Task: estimate the rev-vdW-DF2 result for hexagonal InN in No. 187.
Answer: Fermi velocity averaged over the Fermi surface 4.016 10⁵ m/s and energy difference ΔE with respect to the wurtzite phase 538.3 meV per atom

Task: estimate the DFT-PBE result for hexagonal Tm₇Co₅In₆Si₃ in No. 174.
Answer: average volume per atom 19.9 Å³/atom

Task: estimate the EAM (force field) result for rhombohedral Zr₂FeAu₃ in No. 166.
Answer: arithmetic mean of the Voigt and Reuss shear moduli 41.53 GPa, E_VRH 115.2 GPa, elastic modulus C11 250.6 GPa, elastic modulus C12 154.4 GPa, elastic modulus C13 135.9 GPa and elastic modulus C33 201.7 GPa

Task: estimate the SevenNet-l3i5 (machine-learned potential) result for TiMoN2 in R-3m.
Answer: arithmetic mean of the Voigt and Reuss shear moduli 69.25 GPa, E_VRH 194.9 GPa, elastic modulus C11 451.9 GPa, elastic modulus C12 305.8 GPa, elastic modulus C13 312.8 GPa and elastic modulus C33 390.8 GPa

Task: estimate the DFT-PBEsol result for orthorhombic MnFePtNi₅ in No. 71 (+2% uniaxial strain along [001]).
Answer: near-Fermi-level density of states (DOS, window half-width ≈ 0.2 eV) 0.792 states/eV per atom, spin polarisation near the Fermi level -32.84 %, highest spin magnetic moment among all atomic sites 3.247 μ_B, ΔE vs. the undeformed cell 2.573 meV per atom and stress along the uniaxial loading direction (positive for tension) 3.833 GPa

Task: estimate the DFT-PBEsol result for an ultrathin sheet of SnHgBi₄Te₈ (remark: doubtful: the gap is so narrow that the bands may be inverted).
Answer: reciprocal of the direction-averaged inverse hole effective mass 0.279 m₀

Task: estimate the DFT-PBEsol result for YScInN3 in P3m1.
Answer: frequency of the lowest Γ-point optical mode (negative values denote imaginary frequencies) 104.2 cm^-1

Task: estimate the PET-OMat-S (machine-learned potential) result for orthorhombic CaSrTi₂O₆ in No. 38.
Answer: average volume per atom 12.2 Å³/atom

Q: What does DFT-r2SCAN give for CuS in P42/mmc (at 5 GPa)?
A: The near-Fermi-level density of states (DOS, window half-width ≈ 0.2 eV) is 0.375 states/eV per atom and the Fermi velocity averaged over the Fermi surface is 6.446 10⁵ m/s.

Q: What does WC give for tetragonal Mg₂CdZnO₄ in No. 123 (-0.5% biaxial strain in the (100) plane)?
A: The average volume per atom is 10.6 Å³/atom.

Q: What does DFT-PBEsol give for rhombohedral KZn₂BO₃Cl₂ in No. 155 (+0.8% biaxial strain in the (0001) plane)?
A: The ΔE vs. the undeformed cell is 0.706 meV per atom.

Task: estimate the DFT-PBE result for an ultrathin sheet of ReMoTe₄.
Answer: frequency of the lowest Γ-point optical mode (negative values denote imaginary frequencies) 85.61 cm^-1

Task: estimate the AM05 result for zinc-blende HfC (+1.2% uniaxial strain along [111]).
Answer: calculated electronic band gap 0.20 eV

Q: What does SevenNet-l3i5 (machine-learned potential) give for tetragonal Zr₂CN in No. 123 (+2.4% biaxial strain in the (001) plane)?
A: The average volume per atom is 13.2 Å³/atom.

Q: What does WC give for Ce3Sn in Pm-3m?
A: The net spin moment is 0.64 μ_B/atom.

Task: estimate the PET-MAD-S 1.6 (machine-learned potential) result for orthorhombic Nb₂CuAl in No. 47 (+2% biaxial strain in the (001) plane).
Answer: frequency of the lowest Γ-point optical mode (negative values denote imaginary frequencies) 28.36 cm^-1

Q: What does DFT (LDA) give for ScInAlN3 in P3m1?
A: The mean high-frequency relative permittivity is 8.263, the orientationally averaged refractive index in the long-wavelength limit is 2.874 and the optical anisotropy Δn (ne − no) is -0.009.

Task: estimate the PET-MAD-S 1.6+D3(BJ) (machine-learned potential) result for orthorhombic Ga₃AlSb₄ in No. 38 (at 1.5 GPa).
Answer: average volume per atom 27.8 Å³/atom

Q: What does DFT (LDA) give for hexagonal MoSeTe in No. 187 (-1.5% biaxial strain in the (0001) plane)?
A: The average volume per atom is 21.2 Å³/atom.

Task: estimate the DFT-PBEsol result for hexagonal ZrN in No. 194 (+1.5% biaxial strain in the (0001) plane) (remark: doubtful).
Answer: Fermi velocity averaged over the Fermi surface 4.632 10⁵ m/s

Task: estimate the DFT-PBE result for CaPbPt6O8 in Pm-3.
Answer: formation energy -0.77 eV per atom

Task: estimate the MACE-MPA-0+D3(BJ) (machine-learned potential) result for trigonal Sn₃ZrSe₈ in No. 164.
Answer: average volume per atom 25.5 Å³/atom

Task: estimate the DFT (LDA) result for hexagonal SnZrS₂Te₂ in No. 187.
Answer: formation energy -0.49 eV per atom

Q: What does DFT-PBEsol give for tetragonal Co₂PtPdSi₂ in No. 115 (+4.5% uniaxial strain along [001], other dimensions held)?
A: The near-Fermi-level density of states (DOS, window half-width ≈ 0.2 eV) is 0.550 states/eV per atom, the ΔE vs. the undeformed cell is 26.99 meV per atom and the stress along the uniaxial loading direction (positive for tension) is 13.25 GPa.